Simulation summary

According to r²SCAN+rVV10, a neutral strontium monovacancy (VSr) (site 3 of 3) in Sr$_3$CaFe$_4$O$_{12}$ (Amm2) (40-atom supercell) has a density of states within about 0.4 eV of the Fermi energy of 0.204 states/eV per atom, a spin polarization near E$_F$ of -5.55 % and a maximum local spin moment of 3.172 μ_B. According to r2SCAN meta-GGA, Bi$_2$AsTe(10$\bar{1}$0) surface (R$\bar{3}$m) (3.9 Å thick film) has an avg. NN distance r$_{NN}$ of 2.803 angstrom, a film thickness (nucleus to nucleus) of 3.425 angstrom and a shortest interatomic distance d$_{min}$ of 2.634 angstrom. At the r²SCAN+D3(BJ) level, a 2D form of NbMo$_2$S$_5$Se (Cm) (1 monolayer) (remark: doubtful) shows an electron work function of 5.81 eV. At the r²SCAN+rVV10 level, KBaHgSb (F$\bar{4}$3m) shows a harmonic average of the effective mass of holes over crystal directions of 0.388 m_e. At the DFT (PBEsol) level, niobium incorporated on the germanium sublattice (NbGe) (4-fold site) in germanium(IV) nitride (I4$_1$/amd) (1 of 12 replaced) shows a substitution energy of -0.44 eV. According to r²SCAN+SOC, MgLaSn$_2$ (I$\bar{4}$2m) has a density of states within about 0.4 eV of the Fermi energy of 0.278 states/eV per atom. According to r2SCAN meta-GGA, iron incorporated on the platinum sublattice (FePt) (next to 8 Co, 2 Nb and 2 Ti) in Ti$_2$NbCo$_6$Pt$_3$ (Pm) (1 of 6 replaced) has a cell parameter a of 5.242 angstrom, a lattice parameter b of 3.726 angstrom, a lattice parameter c of 8.284 angstrom, an average bond length at the dopant site (12 nearest neighbors) of 2.594 angstrom and a ΔV/V (per-atom volumes) of 1.094 %. According to PET-OMat-S (machine-learned potential), FeRhNi$_2$ (I4/mmm) has a stiffness matrix element C44 of 118.4 GPa, a Poisson's ratio (Voigt–Reuss–Hill average) of 0.283, a v$_L$ (polycrystal) of 5.332 km s⁻¹, an aggregate shear-wave velocity V$_S$ of 2.931 km s⁻¹ and a Debye temperature (elastic) of 423.9 K. According to DFT (PBEsol), CsYCdBr6 (P312) (remark: doubtful) has a harmonic average of the effective mass of holes over crystal directions of 3.666 m_e. At the DFT (PBEsol) level, Y$_4$InS$_3$ (I4/mmm) shows a stiffness matrix element C33 of 211.7 GPa, a stiffness matrix element C44 of 30.71 GPa, an ω$_{max}$(Γ) of the simulation cell of 310.6 cm-1, a Poisson's ratio (Voigt–Reuss–Hill average) of 0.257, a v$_L$ (polycrystal) of 5.287 km s⁻¹ and an aggregate shear-wave velocity V$_S$ of 3.024 km s⁻¹. At the r2SCAN meta-GGA level, IrPTe(001) surface (P2$_1$3) (6.0 Å thick film) shows a surface formation energy of 1.09 J/m2. At the DFT-LDA level, the (110) surface of Sr3CaZn2 (P4mm) (10.9 Å film) shows a density of states within about 0.2 eV of the Fermi energy of 1.008 states/eV per atom. At the PET-MAD-S 1.6 (machine-learned potential) level, InGe (P4/mmm) shows an enthalpy of mixing ΔH$_{mix}$ with respect to pure I4/mmm indium and I4/mmm germanium of 16.83 meV atom⁻¹. At the r²SCAN+rVV10 level, the neutral bromine self-interstitial (Br$_{\mathrm{i}}$) in Cs$_2$SrMnBr$_6$ (P$\bar{3}$m1) (30-atom supercell) shows a net magnetic moment of the simulation cell (spin only) of 14 μ_B and a maximum local spin moment of 4.559 μ_B. According to r²SCAN+D3(BJ), Al$_2$SnIBr$_5$ (P1) has an electron effective mass of 1.33 m_e. According to DFT-LDA, bromine incorporated on the selenium sublattice (BrSe) (site 1 of 3) in La$_8$As$_3$Se$_5$ (R$\bar{3}$m) (1 of 10 replaced) has a density of states within about 0.4 eV of the Fermi energy of 0.445 states/eV per atom.